First-principles data

## LaCdB5O10(10-2) surface [P21/c]
r2SCAN results
surface energy: 0.9 J/m²

## TiB2(112) surface [I41/amd]
PBEsol results
work function: 4.6 eV
lab value: TiB2 (P6/mmm): work function 3.95 eV (Richardson constant A = 35 A/cm2/K2, thermionic emission)

## MoNi14Si [P4/mmm]
r2SCAN results
density: 9.11 g/cm³
energy above competing phases: 50 meV/atom
cohesive energy: 4.79 eV/atom
states at Fermi level: 1.10 per eV per atom

## Ge2MoO6 [P42/mnm]
r2SCAN+U results
volume: 10 Å³ per atom

## Ni3Pt7B [Cmcm]
r2SCAN results
shear modulus: 61 GPa
Young's modulus: 169 GPa

## MnNi12Ga2Sb(111) surface [I4/mmm]
r2SCAN results
surface energy: 1.8 J/m²

## Y5Ta2N5 [I4/mmm]
r2SCAN results
bulk modulus: 168 GPa

## KGa9Sn2O16(0001) surface [R-3m]
r2SCAN results
ionization potential: 4.7 eV

## Hf15RuO32 [P1]
r2SCAN results
shear modulus: 100 GPa
Young's modulus: 261 GPa

## TaNi4Be [I4/mmm]
r2SCAN results
bulk modulus: 228 GPa

## WMoO6 [P21/m]
r2SCAN+rVV10 results
energy above competing phases: 50 meV/atom

## CuHgBe2GaTe5 [C2221]
HSE06 results
theoretical band gap: 1.4 eV

## BiTeO4 [Cc]
r2SCAN results
net magnetic moment: 0.0 μB per atom

## chalcostibite-type CuSbSe2
optB86b-vdW results
density: 6.13 g/cm³
energy above competing phases: 62 meV/atom

## CsB2C4N [Amm2]
r2SCAN+rVV10 results
formation energy: -0.5 eV per atom

## Zn2I3Br [Cmc21]
HSE06 results
net magnetic moment: 0.0 μB per atom

## LaMgGe(112) surface [P4/nmm]
r2SCAN results
work function: 3.2 eV

## ScTaGe4 [Amm2]
r2SCAN results
formation energy: -0.3 eV per atom

## RaCa7W8O32 [C2]
r2SCANh results
formation energy: -2.8 eV per atom

## Y4Rh3Pt9 [R-3m]
r2SCAN results
shear modulus: 68 GPa
Young's modulus: 182 GPa

## Mg3Si2O5(OH)4 [P31m]
r2SCAN results
net magnetic moment: 0.0 μB per atom

## WSb2O6 [Pc]
r2SCAN results
formation energy: -1.8 eV per atom

## X1-Er2SiO5
r2SCAN results
remark: without LO-TO splitting
highest zone-center phonon frequency: 1047 cm⁻¹

## MgSi10B2O24 [Cm]
r2SCAN results
shear modulus: 21 GPa
Young's modulus: 49 GPa